{"formula": "ordered BaSi₀.₅Ge₀.₅Se₃", "sg": "C2, #5", "xc": "HSE06", "highest phonon frequency at q = 0 for the cell used in the calculation [cm-1]": 469.3}
{"formula": "CsRbK₂OI₂", "sg": "I4mm, #107", "xc": "LDA", "formation energy per atom [eV atom⁻¹]": -1.62}
{"formula": "InGa₃N₃As", "sg": "Cm, #8", "xc": "r2SCAN", "wavenumber of the lowest-lying optical phonon at the Brillouin zone centre (negative if imaginary) [cm-1]": 74.94}
{"formula": "ordered ZnYCuAs₁.₅P₀.₅", "sg": "Cm, #8", "case": "+2% biaxial strain in the (001) plane", "xc": "HSE06", "computed lowest direct band-gap energy E_dir [eV]": 0.645, "elastic strain energy [meV per atom]": 6.698, "mean in-plane normal stress in the tension-positive convention [GPa]": 2.752}
{"formula": "NbRh2Pd", "sg": "P4/mmm", "xc": "LAK", "volume per atom [Å³/atom]": 15.6}
{"formula": "AgPt₃Cu₂Al₂", "sg": "Fmmm, #69", "xc": "r2SCAN", "volume per atom [Å³/atom]": 14.0}
{"formula": "BaCdTe₂", "sg": "I4̄m2, #119", "xc": "HSE06", "remark": "doubtful: it includes the strain energy of another functional's geometry", "formation energy per atom [eV atom⁻¹]": -1.20}
{"formula": "Mg₃CdHg₂Te₆", "sg": "C2/m, #12", "xc": "HSE06", "remark": "doubtful", "orientationally averaged effective hole mass (harmonic average) [m0]": 0.596}